DFT results

| Compound | Space group | Case | Functional | Remark | Result | experimental value |
|---|---|---|---|---|---|---|
| Li5Ni2Fe5O12 | C2 | - | DFT (r2SCAN) | - | calculated bandgap energy 1.03 eV | - |
| Nb3WMo | C2/m | - | DFT (r2SCAN) | - | net spin moment 0.00 μB/atom | - |
| Sr2ScSbO6 | P21/c | - | DFT (r2SCAN) | - | elastic shear modulus 88 GPa; modulus of elasticity 224 GPa | - |
| Cr2IrAl2B2 | Cmmm | - | DFT (r2SCAN) | - | mean atomic volume 10.5 Å3/atom | - |
| Bi2MgTiO6 | R3 | - | hybrid DFT (HSE06) | - | calculated lowest direct bandgap 3.98 eV | - |
| Ba8Bi4O17 | Cm | - | r2SCAN with spin-orbit coupling | - | r2SCAN spin splitting at the valence band maximum 0.000 meV; r²SCAN linear spin-splitting constant α_VBM 0.05 eV Å; Rashba character of the spin texture around the valence band maximum in r²SCAN 0.00 %; CBM spin splitting (r2SCAN) 7 meV; linear-in-k spin-splitting parameter of the conduction band edge from r²SCAN 0.10 eV Å | - |
| Al2GeSe | I-42d | - | DFT (r2SCAN) | - | enthalpy of formation -0.44 eV atom⁻¹ | - |
| Dy6Mn23 | Fm-3m | - | PBEsol+DMFT at 600 K with a fixed double counting | 4f levels left out; 4f moments left out | magnetic-ion PDOS normalized to the total DOS at the poorer DMFT gap edge (0 when the gap is absent or determined by a wide band) 0.00 %; mean persistent Mn moment (DMFT) 3.16 μB | - |
| beta-Mn2V2O7 | C2/m | - | r2SCAN+DMFT at 600 K | - | magnetic-ion PDOS normalized to the total DOS at the poorer DMFT gap edge (0 when the gap is absent or determined by a wide band) 2 % | - |
| SrSi2 (strontium disilicide) | P4332 | - | DFT (r2SCAN) | - | calculated bandgap energy 0.00 eV | band gap 0.04 eV (SrSi2 type, thermal gap from carrier density at 180-300 K, Hall carrier density) |
| RhAs2 | P21/c | - | DFT (r2SCAN) | - | enthalpy of formation -0.57 eV atom⁻¹ | - |
| BaSrBiSbO6 | R3 | - | hybrid DFT (HSE06) | - | mean atomic volume 15.2 Å3/atom | - |
| Sr3Si2As4 | C2/c | carriers: electrons | a thermal average over PBEsol's bands (fitted to HSE06's) | - | n-type conductivity effective mass from HSE06 bands 0.409 m₀ | - |
| Ti4Os3Be | P4/mmm | - | DFT (r2SCAN) | - | mean atomic volume 14.2 Å3/atom | - |
| BiSb | R3m | - | rev-vdW-DF2 | - | calculated bandgap energy 0.00 eV | - |
| chalcopyrite lithium indium telluride | - | - | hybrid DFT (HSE06) | - | calculated lowest direct bandgap 2.29 eV; crystal density 4.72 g/cm³; ΔE vs. competing phases -44 meV atom⁻¹ | band gap 1.5 eV (tetragonal, direct), density 4.87 g/cm³ (tetragonal) |